Simulation summary

[r²SCAN] LaAl2Si2 (P-3m1), neutral La vacancy, 45-atom cell, from the pure elements (remark: doubtful): formation energy E_f = 3.4 eV
[r²SCAN+D3(BJ)] Ga2Al2TeSe3 (P3m1), neutral aluminum vacancy (site 2 of 4), 48-atom cell, from the pure elements: formation energy E_f = 3.2 eV
[PBEsol] CuRhF6 (P-31c): largest single-site spin moment (m_max) = 0.775 μB
[PBEsol] Ba2CdBi2 (Cmc21), (100) surface, 7.5 Å film: calculated lowest direct bandgap = 0.238 eV
[optPBE-vdW] gamma-TiCu (P4/nmm), Ta substituting for Ti, 1 in 16 (remark: doubtful: it includes the strain energy of another functional's geometry): substitution energy = 0.4 eV
[r²SCAN+rVV10] ScSbS3 (P21/m): E_form = -1.3 eV atom⁻¹
[PBEsol] CoAuSn2 (P-3m1): second-order elastic constant C33 = 227.0 GPa, second-order elastic constant C44 = 62.60 GPa, νH = 0.325
[r²SCAN+rVV10] Al2InAs3 (Cmc21): volume = 24 Å³ per atom
[PBEsol] Sc4Zn (I4/mmm), (101) surface, 9.6 Å film: surface energy γ = 1.5 J/m2
[PBEsol] Hf2GeSb (P63/mmc), neutral antimony on the germanium site, 32-atom cell: electronic density of states near the Fermi level (within about 0.4 eV) = 0.459 states/eV per atom
[r²SCAN] TaNi5 (Cmmm), titanium substituting for tantalum, 1 in 6: substitution energy = -0.4 eV
[LDA] CdHg2Zn2Se5 (Imm2), (010) surface, 4.2 Å film: surface energy γ = 0.3 J/m2